β-Si3N4, Ir_{i}, net spin 0 μB at charge -1 and 1 μB at charge -2
functional: DD-r²SCAN
remark: one charge is never the lowest (negative U)
(−/2−) charge transition level above the VBM: 5.62 eV
(−/2−) charge transition level below the CBM: 1.33 eV

β-Ga2O3, Fe_{Ga}, in its lowest form at each charge
functional: DD-r²SCAN
remark: not checked against measurements
(0/−) charge transition level above the VBM: 4.66 eV
pressure coefficient of the (0/-1) transition level relative to the valence band maximum: 20 meV/GPa
d[EC − ε(0/-1)]/dP: 24 meV/GPa
measured: Ga2O3 (β, C2/m): defect level below the conduction band = 0.8 eV (single crystal, for Fe, acceptor, Fe on Ga site, E2 electron trap, approximate)

interstitial Mo inside the layer in free-standing monolayer 2H-WSe2
functional: hybrid DFT (HSE06)
remark: such values missed their lab check
(2+/+) charge transition level above the VBM: -0.19 eV
(2+/+) charge transition level below the CBM: 2.27 eV
ε(+2/+1) − E_vac: -5.67 eV

single W vacancy in suspended monolayer 2H-WS2 subjected to 2% equibiaxial tension
functional: r²SCAN+rVV10 + spin-orbit coupling
remark: such values missed their lab check
(+/0) charge transition level above the VBM: -0.41 eV
(+/0) charge transition level below the CBM: 1.84 eV
ε(+1/0) − E_vac: -6.20 eV
(0/−) charge transition level above the VBM: 0.82 eV
(0/−) charge transition level below the CBM: 0.60 eV
ε(0/-1) − E_vac: -4.97 eV